Computed values

At the r2SCAN+rVV10 level, vacancy-compensated Ba-doped HfO2 in the antipolar Pbca structure, 3.12% Ba on cation sites, 1.56% V_O on O sites (clamped to the polar phase's (111) plane at +2% biaxial strain, in its own lowest orientation, one quasi-random Hf31BaO63 cell) shows an effective coordination number of Ba of 7.5, an average length of bonds to Ba of 2.633 Å, an effective coordination number of Hf of 6.6, an average length of bonds to Hf of 2.142 Å, an effective coordination number of O of 3.3 and an average length of bonds to O of 2.142 Å.
According to r2SCAN meta-GGA, an O atom (bonded to 2 In and 1 Ga; 3.19 Å from the defect) at an O vacancy (charge +2; the missing O was bonded to 1 In, 1 Ga and 2 Zn; nearest metals Zn at 2.4 Å, In at 2.5 Å, Zn at 2.7 Å, Zn at 2.9 Å and Ga at 3.0 Å) in amorphous indium gallium zinc oxide with an atomic ratio of In:Ga:Zn = 1:1:2 (remark: such values missed their lab check; a learned potential made the glass; includes a lasting rearrangement of the glass) has a ¹⁷O NMR quadrupolar coupling parameter C_Q of 4.44 MHz and an asymmetry parameter of the nuclear quadrupole interaction of 0.51.